DFT results

crystal & system & method & remark & core-level Ru 3d5/2 binding energy (from the Fermi level, calibrated to one measured line) [eV] & core-level Ru 3d5/2 binding-energy shift (relative to the substrate's own line) [eV] \\
\hline
bare Ru(0001) & surface Ru atom (bonded to 9 Ru, and to F of the adsorbate; level with the adsorbate-free surface's top heavy atom; one of 3 alike) beside intact adsorbed TiF4, coverage 0.99 per nm² & RPBE ΔSCF on r²SCAN+rVV10 geometries & its lab check passed, but had no case like this & 279.83 & -0.16 \\